Computed values

We ran r²SCAN on In6TeO12 in R-3 and found that its bulk modulus B_0 is 171 GPa.
We ran r2SCAN+rVV10 on Cs2TlCl6 in Fm-3m, cubic and found that its bulk modulus B_0 is 18 GPa.
We ran PBE on CaBe2GeSi in P4/nmm, tetragonal and found that its bulk modulus B_0 is 78 GPa.
When LaZnGa in P6_3mc, hexagonal is calculated with r²SCAN, the bulk modulus B_0 is 66 GPa.
We ran r²SCAN on Tc3Rh in P6_3/mmc, hexagonal and found that its bulk modulus B_0 is 305 GPa.
We ran r²SCAN on SrCrMoO7 in Aem2, orthorhombic and found that its bulk modulus B_0 is 22 GPa.
When Ag2SrTa2O7 in C2/m, monoclinic is calculated with r²SCAN, the bulk modulus B_0 is 134 GPa.
When Th3Sn2N in P4/mbm, tetragonal is calculated with r²SCAN, the bulk modulus B_0 is 98 GPa.
When La2CdTe4 in Fd-3m, cubic is calculated with r2SCAN+rVV10, the bulk modulus B_0 is 42 GPa.
When GdPtAl2 in Cmcm, orthorhombic is calculated with r²SCAN, the bulk modulus B_0 is 98 GPa.
We ran PBE on Rh3Pd2In6 in P4/mmm and found that its bulk modulus B_0 is 120 GPa.
When CaCu3Al4O12 in Im-3, cubic is calculated with r²SCAN, the bulk modulus B_0 is 222 GPa.
When Li3LuP2 in P-3m1, trigonal is calculated with r²SCAN, the bulk modulus B_0 is 67 GPa.
When zircon-type ScAsO4 in I41/amd is calculated with r²SCAN, the bulk modulus B_0 is 162 GPa.
When VRh3Ge4 in Pm is calculated with r²SCAN, the bulk modulus B_0 is 141 GPa.
We ran r2SCAN+rVV10 on glaserite-type K3LuV2O8 and found that its bulk modulus B_0 is 55 GPa.
When CoU2O6 in P321 is calculated with r2SCAN+U, the bulk modulus B_0 is 151 GPa.
We ran r²SCAN on LaCo2PtAl5 in I4mm, tetragonal and found that its bulk modulus B_0 is 121 GPa.
We ran r²SCAN on GdScS3 in Pnma, orthorhombic and found that its bulk modulus B_0 is 80 GPa.
We ran r²SCAN on Pa2OsAs in R-3m, rhombohedral and found that its bulk modulus B_0 is 126 GPa.
When AmTe in Fm-3m is calculated with r2SCAN+rVV10, the bulk modulus B_0 is 43 GPa.
We ran r2SCAN+U on Mg2MnO4 in P4122 and found that its bulk modulus B_0 is 166 GPa.
When LaAuZnGe in Amm2 is calculated with r²SCAN, the bulk modulus B_0 is 89 GPa.
When CdZn6Al in P-6m2, hexagonal is calculated with r²SCAN, the bulk modulus B_0 is 78 GPa.
When VOsSi in Pnma, orthorhombic is calculated with r²SCAN, the bulk modulus B_0 is 219 GPa.
We ran r²SCAN on Ba2Rh9Zn2In6 in R-3m (no spin) and found that its bulk modulus B_0 is 117 GPa.
When EuPdGe in Pnma, orthorhombic is calculated with r²SCAN, the bulk modulus B_0 is 82 GPa.
We ran PBE on α-diplatinum silicide and found that its bulk modulus B_0 is 207 GPa.
We ran r²SCAN on ordered Ba0.5Sr0.5MoO3 in P4/mmm, tetragonal (no spin) and found that its bulk modulus B_0 is 198 GPa.
When Cd2(CN2)Cl2 in C2/m, monoclinic is calculated with r²SCAN, the bulk modulus B_0 is 61 GPa.
We ran r²SCAN on NbRuGe in Pnma, orthorhombic (no spin) and found that its bulk modulus B_0 is 219 GPa.
We ran r2SCAN+rVV10 on U2O3Cl4 in C2/m, monoclinic and found that its bulk modulus B_0 is 54 GPa.